DFT results

Sr3Ca3Ru4O14 (P1) by r2SCAN meta-GGA => E_form -2.2 eV per atom
NaAs (P212121) by r²SCAN+rVV10 => volume per atom 24 A^3/atom
Ra5MoN5 (C2/m) by r²SCAN+rVV10, from the elastic constants => polycrystalline longitudinal sound velocity 2.71 km/s, polycrystalline transverse sound velocity 1.47 km/s, Debye temperature (TD) derived from the elastic tensor 157 K
Lu2SiO5 (P21/c), (10-1) surface by r2SCAN meta-GGA => γ_surf 0.9 J/m^2
Y2ScN3 (P-3m1) by Boltzmann equation in the hybrid HSE06 => relative weight of the Wigner coherence term in κ_lat at room temperature (BTE with the HSE06 hybrid functional) 3.78 %, κL,max/κL,min (HSE06, 300 K) 1.06, κL along the lowest-κL direction (HSE06, 300 K) 12.04 W/m·K, mean relative phonon linewidth at room temperature (HSE06) 2.0 %, orientationally averaged κph at room temperature from the BTE with HSE06 force constants 12.53 W/m·K
YMg2In3 (Pmmm) by DFT (PBEsol) => volume per atom 23 A^3/atom
Ag3TeSe4 (Cmmm) by DFT (PBEsol) => volume per atom 21 A^3/atom
tetragonal CuCr2O4 (I41/amd) by Boltzmann equation in r²SCAN+U => coherence fraction κC/κL at room temperature (r2SCAN+U, BTE) 7.65 %, r2SCAN+U average phonon linewidth-to-frequency ratio at room temperature 2.6 %
Y2Mo3O12 (Pba2) by r²SCANh => theoretical bandgap energy 4.9 eV [measured: Y2Mo3O12 (phase not stated): optical gap 4.1 eV (undoped, sol-gel sample, absorbs water, optical absorption)]
Hf3PN (Cmcm) by r2SCAN meta-GGA => E_form -1.5 eV per atom
Mg2HgZn2Se5 (I-4m2) by r²SCAN+rVV10 => E_form -0.9 eV per atom
LaIrAl4 (Pmma) by r2SCAN meta-GGA => density 6.32 g/cm3, cohesive energy (E_coh) 4.99 eV per atom, total density of states (TDOS) at EF 0.161 per eV per atom
Hg3Se2S (Cc) by r²SCAN+rVV10 => bulk modulus 56 GPa
(100)-oriented LiGaSe2 surface (Pna21) by r2SCAN meta-GGA => γ_surf 0.4 J/m^2
SrMg2F6 (P-31m) by Boltzmann equation in r²SCAN => ratio of coherence conductivity κc to total lattice thermal conductivity κL at room temperature (BTE with the r2SCAN functional) 7.00 %, highest-to-lowest directional ratio of lattice thermal conductivity κl at room temperature obtained by solving the BTE with r2SCAN force constants 1.37, minimum over directions of the lattice thermal conductivity κl at room temperature from r2SCAN Boltzmann transport 4.34 W/m·K, mean phonon Γ/ω at room temperature (r2SCAN BTE) 2.30 %, directionally averaged lattice contribution to the thermal conductivity at room temperature (DFT, r2SCAN) 5.4 W/m·K
BaTi2Nb2O6 (P4/mmm) by HSE06 hybrid DFT => net magnetization 0.0 μ_B/atom
Sc3Ni4Ge4 (Immm) by r2SCAN meta-GGA => volume per atom 15 A^3/atom
RbTl2NbO4 (Imm2) by full matrix elements in PBEsol, on HSE06's bands => μe from full e–ph matrix elements 15 cm² V⁻¹ s⁻¹
(190)-oriented ZnTi4N3 surface (Cmcm) by r2SCAN meta-GGA => work function 3.3 eV
Ag2ZnBr2Cl2 (C2) by r²SCAN+rVV10 => density 4.69 g/cm3, E_hull (compound itself excluded from the hull) 58 meV atom⁻¹, cohesive energy (E_coh) 2.75 eV per atom
Zr6PdZn (I4/mmm) by r²SCAN with the coupling to phonons => r2SCAN electronic specific heat coefficient γ, including any spin-orbit correction 16.18 mJ/(mol K²)
ScTi2N3 (Immm) by r2SCAN meta-GGA => E_form -2.0 eV per atom
CsAs2Te4 (P1) by r²SCAN+rVV10 with independent particles and HSE06's gap, where absorption reaches 1 per μm (remark: by direct transitions alone, 0.33 eV above the indirect gap) => photon energy at α = 1 × 10⁴ cm⁻¹ 1.44 eV
franklinite (ZnFe2O4) by HSE06 hybrid DFT => theoretical bandgap energy 3.3 eV [measured: band gap 1.96 eV]